Calculated properties

Compound, Symmetry, Case, Method, Remark, Result
paraelectric barium aluminate, -, "Br dopant on an O site (Br_O) (5-fold site), 12.5% Br", r²SCAN, -, total magnetic moment per cell 1 Bohr magnetons; maximum site-projected spin moment 0.069 Bohr magnetons
LiAlSi2O6, #21, "neutral Al self-interstitial (Al_i), 40-atom cell", r²SCAN, -, total magnetic moment per cell 1 Bohr magnetons; maximum site-projected spin moment 0.058 Bohr magnetons
LiVN2, #122, "Hg dopant on a Li site (Hg_Li), 1 in 8", WC, doubtful, total magnetic moment per cell 0.267 Bohr magnetons; maximum site-projected spin moment 0.049 Bohr magnetons
β-silicon nitride, -, "Cd dopant on a Si site (Cd_Si), 1 in 18", HLE16, -, total magnetic moment per cell 1.999 Bohr magnetons; maximum site-projected spin moment 0.587 Bohr magnetons
MgHg2ZnTe4, #160, "Bi dopant on a Te site (Bi_Te) (next to 3 Hg and 1 Zn), 1 in 16", r²SCAN, "doubtful: the moment doesn't fit the electron count, so bands are partly filled on this k-mesh", total magnetic moment per cell 0.556 Bohr magnetons; maximum site-projected spin moment 0.107 Bohr magnetons
magnesium tetraboride (MgB4), #62, "Cr dopant on a Mg site (Cr_Mg), 1 in 8", optB88-vdW+U, "doubtful: the moment doesn't fit the electron count, so bands are partly filled on this k-mesh", total magnetic moment per cell 4.223 Bohr magnetons; maximum site-projected spin moment 3.974 Bohr magnetons
In2Ga6Se7S, #156, "As dopant on a Se site (As_Se) (site 3 of 7), 1 in 21", LDA, doubtful, total magnetic moment per cell 0.001 Bohr magnetons; maximum site-projected spin moment 0.000 Bohr magnetons
MnCo3Se4, P-43m, "Cu substituting for Mn, 1 in 4", PBEsol, doubtful, total magnetic moment per cell 0.003 Bohr magnetons; maximum site-projected spin moment 0.001 Bohr magnetons; spin polarisation of the electronic states near the Fermi level -0.83 %
MnGa2S2Se2, #1, "Sn dopant on a Ga site (Sn_Ga) (site 2 of 2), 1 in 10", r2SCAN+rVV10, -, total magnetic moment per cell 24 Bohr magnetons; maximum site-projected spin moment 4.378 Bohr magnetons
thortveitite-type indium disilicate, -, "Zn dopant on an In site (Zn_In), 1 in 6", r²SCAN, -, total magnetic moment per cell 1 Bohr magnetons; maximum site-projected spin moment 0.133 Bohr magnetons
BeZnI4, #5, "Te dopant on an I site (Te_I), 1 in 24", rVV10, doubtful: it relaxed to a cell whose proportions differ from the given one's by over 8%, total magnetic moment per cell 1 Bohr magnetons; maximum site-projected spin moment 0.338 Bohr magnetons
Ba3NiO4, R-3c, "F substituting for O (next to 6 Ba), 1 in 16", AM05, -, total magnetic moment per cell 7 Bohr magnetons; maximum site-projected spin moment 1.200 Bohr magnetons
akimotoite (MgSiO3), R-3, "Fe substituting for Mg, 1 in 8", PBEsol, -, total magnetic moment per cell 4 Bohr magnetons; maximum site-projected spin moment 3.364 Bohr magnetons
orthorhombic magnesium silicon nitride, -, "As dopant on a Si site (As_Si), 1 in 8", TASK, -, total magnetic moment per cell 0.998 Bohr magnetons; maximum site-projected spin moment 0.286 Bohr magnetons
chalcopyrite ZnSiP2, I-42d, "Hf substituting for Zn, 1 in 8", PBEsol+SOC, doubtful, total magnetic moment per cell 0.294 Bohr magnetons; maximum site-projected spin moment 0.101 Bohr magnetons; highest atom-resolved orbital moment mL in absolute value 0.025 Bohr magnetons
Cs2SiH6, #225, "Al dopant on a Si site (Al_Si), 1 in 8", WC, -, total magnetic moment per cell 1 Bohr magnetons; maximum site-projected spin moment 0.136 Bohr magnetons
CsLa2CuSe4, Cmcm, "neutral La vacancy, 32-atom cell", PBEsol, "doubtful: the moment doesn't fit the electron count, so bands are partly filled on this k-mesh", total magnetic moment per cell 1.621 Bohr magnetons; maximum site-projected spin moment 0.186 Bohr magnetons
Sr3Al3Ge2SbO14, #150, "Ag dopant on a Sr site (Ag_Sr), 1 in 6", PBEsol+SOC, -, total magnetic moment per cell 0.982 Bohr magnetons; maximum site-projected spin moment 0.346 Bohr magnetons; highest atom-resolved orbital moment mL in absolute value 0.069 Bohr magnetons
Mg4Zn4S5Se3, P3m1, "In substituting for Zn (site 4 of 4), 1 in 12", vdW-DF2, doubtful, total magnetic moment per cell 0.002 Bohr magnetons; maximum site-projected spin moment 0.000 Bohr magnetons
NiBiF5, #15, "Sn dopant on a Bi site (Sn_Bi), 1 in 4", r2SCAN+rVV10, not the ground state, total magnetic moment per cell 7 Bohr magnetons; maximum site-projected spin moment 1.738 Bohr magnetons
γ-tungsten trioxide, -, "Lu dopant on a W site (Lu_W) (site 2 of 2), 1 in 8", vdW-DF2, "doubtful: a missing or small moment may come from starting with too little spin, or none", total magnetic moment per cell 0.949 Bohr magnetons; maximum site-projected spin moment 0.347 Bohr magnetons
Sr2UCu2S5, #12, "neutral Sr monovacancy (V_Sr), 30-atom cell", PBEsol, -, total magnetic moment per cell 4 Bohr magnetons; maximum site-projected spin moment 1.319 Bohr magnetons
Ta2NbVN4, P-6m2, "Mn substituting for V, 1 in 4", PBEsol, "doubtful: the moment doesn't fit the electron count, so bands are partly filled on this k-mesh", total magnetic moment per cell 1.875 Bohr magnetons; maximum site-projected spin moment 2.458 Bohr magnetons
Rb2KRhCl6, #164, "Te dopant on a Cl site (Te_Cl), 1 in 18", N12, -, total magnetic moment per cell 1 Bohr magnetons; maximum site-projected spin moment 0.366 Bohr magnetons
ordered Ge0.75Si0.25, #156, "Bi dopant on a Si site (Bi_Si) (site 1 of 4), 1 in 12", r2SCAN+rVV10, doubtful, total magnetic moment per cell 0.250 Bohr magnetons; maximum site-projected spin moment 0.025 Bohr magnetons
Ba3FeSn2O9, #164, "neutral O self-interstitial (O_i), 30-atom cell", r²SCAN, -, total magnetic moment per cell 8 Bohr magnetons
Ca3CrN3, Cmcm, "neutral N vacancy (site 2 of 2), 28-atom cell", HISS, -, total magnetic moment per cell 5 Bohr magnetons
rhombohedral BiFeO3, R3c, "Li substituting for Bi, 1 in 8", r2SCAN+rVV10, -, total magnetic moment per cell 2 Bohr magnetons; maximum site-projected spin moment 3.871 Bohr magnetons
RuTlF6, R-3, "Pd substituting for Ru, 1 in 4", LC-ωPBE, -, total magnetic moment per cell 8 Bohr magnetons; maximum site-projected spin moment 1.942 Bohr magnetons
Na5PuO6, C2/m, "neutral Na vacancy (site 2 of 3), 36-atom cell", PBEsol, -, total magnetic moment per cell 2 Bohr magnetons; maximum site-projected spin moment 0.966 Bohr magnetons
Fr2CdTe2, #72, "In dopant on a Cd site (In_Cd), 1 in 6", r²SCAN, -, total magnetic moment per cell 1 Bohr magnetons; maximum site-projected spin moment 0.203 Bohr magnetons
LiScSi2O6, #15, "P dopant on an O site (P_O) (4-fold site), 1 in 24", r²SCAN, -, total magnetic moment per cell 1 Bohr magnetons; maximum site-projected spin moment 0.381 Bohr magnetons